{"compound": "Ga3Sc2AlN6", "space_group": "P31m", "method": "PBEsol", "elastic modulus C33 [GPa]": 234.9, "elastic modulus C44 [GPa]": 69.90, "Hill-averaged Poisson ratio": 0.316, "longitudinal sound speed in the polycrystalline material [km/s]": 7.543, "transverse acoustic velocity vT in polycrystalline form [km/s]": 3.909, "Debye temperature from elastic constants [K]": 567.4}
{"compound": "Si3N4", "system": "(0001)-oriented film, about 7 Å thick, with As for the outermost N", "method": "LDA", "E_vac − E_CBM [eV]": 4.17}
{"compound": "HfPtSi", "space_group": "Pnma, orthorhombic", "system": "(010) facet, 7.7 Å film", "method": "PET-OMAD-S (machine-learned potential)", "specific surface energy [J/m2]": 2.33}
{"compound": "Zr2TiSi3O12", "space_group": "P2, monoclinic", "method": "r²SCAN", "remark": "doubtful: it includes the strain energy of another functional's geometry", "ΔEf [eV per atom]": -3.21}